Computed values

In2AgAsSe2 (I-4m2) by r2SCAN => volumetric mass density 5.59 g/cm³, formation energy ΔE_cp relative to the most competing phases 10 meV atom⁻¹, cohesive energy E_c 3.08 eV/atom
Tl2Se2S (Cmc21), (110) surface by r²SCAN+rVV10 => surface energy σ 0.31 J m-2
Ca3Mo2O9 (C2/c) by HSE06 (remark: without LO-TO splitting) => highest-frequency Γ mode without LO–TO splitting 896 cm⁻¹
CrMgO4 (C2/m) by HSE06 => calculated E_g^dir 3.94 eV, volumetric mass density 3.13 g/cm³, formation energy ΔE_cp relative to the most competing phases 18 meV atom⁻¹
CuTi2Si4 (Cmcm), (131) surface by r2SCAN => surface energy σ 1.83 J m-2
V3Ti4 (P21/m) by r2SCAN => volumetric mass density 5.04 g/cm³, formation energy ΔE_cp relative to the most competing phases 8 meV atom⁻¹, cohesive energy E_c 4.68 eV/atom, N(E_F) 0.87 per eV per atom
SrGe3 (I4/mmm) by r2SCAN => V/N 22.8 Å³/atom
AlTi2Si3 (Amm2) by PBEsol => B_0 136 GPa
CuLuO3 (Pnma), (210) surface by r²SCAN+U+rVV10 (remark: may be polar) => surface energy σ 1.62 J m-2
EuCO3 (Pnma) by HSE06 (remark: without scattering by spins) => phonon thermal conductivity along a at room temperature from the BTE with HSE06 force constants 1.93 W m⁻¹ K⁻¹, b-axis lattice thermal conductivity at room temperature (HSE06, phonon BTE) 2.02 W m⁻¹ K⁻¹, BTE-predicted c-direction phonon thermal conductivity κ_ph at room temperature in HSE06 2.00 W m⁻¹ K⁻¹, average isotopically pure lattice thermal conductivity at room temperature (BTE, HSE06) 2.00 W m⁻¹ K⁻¹, maximum directional lattice thermal conductivity κ_lat at room temperature (BTE with HSE06 force constants) 2.02 W m⁻¹ K⁻¹
CrAuO4 (P-1) by r²SCAN+U => maximum magnetic moment on an individual atom 0.90 μ_B, magnetisation μ_0M 0.00 T, energy of the lowest non-ferromagnetic order relative to the ferromagnetic state -5 meV per magnetic atom
AlGaSb2 (P-4m2) by r2SCAN => hydrostatic piezoelectric strain constant 0.0 pC/N, largest shear piezoelectric strain constant 4.2 pC/N, maximum thickness-shear electromechanical coupling coefficient k² 0.6 %
AlCo2Gd2 (Immm) by r2SCAN => elastic shear modulus 31 GPa, modulus of elasticity 82 GPa
Fe4ZrY (F-43m) by r²SCAN, Reuss's bound at 300 K => B_R (300 K, r2SCAN) 114.6 GPa
o'-P2O5 (Pnma) by r²SCAN+rVV10 (remark: with a line 85% as strong at 286 cm⁻¹) => dominant Raman peak position (120–400 cm⁻¹ window) 308 cm⁻¹
fluorite CaF2 by HSE06 => calculated E_g^dir 9.80 eV [measured: smallest direct gap 11.7 eV (fluorite, single crystal, Γ15-Γ1 interband transition, above exciton peak, reflection spectra)]